First-principles data

- Al(CH3)3 adsorbed on Al-terminated RuAl(100) precovered with 2.5 acac per nm², 1.61 nm² cell, acac: acetylacetonate: RPBE//rev-vdW-DF2 (remark: the same calculation in rev-vdW-DF2 missed its lab check on clean surfaces; the clean surface's cell may differ in width; it binds differently on the clean surface) E_ads − E_ads(clean surface), positive if weaker 0.72 eV
- 2Si+1Ga-backed N dangling-bond trap near Si₃N₄ on polar-face GaN, 1.4 Å into the amorphous Si3N4 from interface 1, the Ga face, (0001), of GaN against Si3N4, total charge 0, reaction: N• + H2 → N-H + H: RPBE (remark: one path at one site in one model; not checked against measurements) forward barrier height 0.60 eV, back-reaction barrier, E_b,rev 0.28 eV, reaction energy 0.32 eV